Calculated properties

Crystal & System & Theory & O-Zr distance of the bond formed in the reaction, in the product geometry [Å] \\
\hline
hydroxylated monoclinic ZrO$_2$($\bar{1}$11) with 4.5 bridging OH nm⁻² & reaction C2H3O2* + H2O → AcOH + OH* at a full inhibitor layer of acetic acid (bound by AcOH + OH* → C2H3O2* + H2O; 4.5 per nm²), lateral cell area: 1.33 nm² & r2SCAN+rVV10 & 2.03 \\